{"formula": "orthorhombic LuFeO3", "sg": "Pnma", "xc": "r²SCAN+rVV10", "remark": "doubtful: it includes the strain energy of another functional's geometry", "formation energy [eV per atom]": -2.79}
{"formula": "TaZn2", "sg": "P63/mmc", "case": "Li substituting for Zn (6-fold site), 1 in 24", "xc": "r²SCAN+SOC", "remark": "doubtful: it includes the strain energy of another functional's geometry", "substitution energy [eV]": 0.88}